## Pb2BiNbO6 (Amm2)
optB86b-vdW results
electron effective mass: 0.58 electron masses

## Zr3HfO8 (Amm2), +1.5% uniaxial strain along [100]
DFT-PBEsol results
electron effective mass: 0.79 electron masses

## WMg3O6 (R-3)
rSCAN results
remark: doubtful
electron effective mass: 2.16 electron masses

## TiZrPb2O6 (Pmm2)
DFT (LDA) results
remark: doubtful
electron effective mass: 0.96 electron masses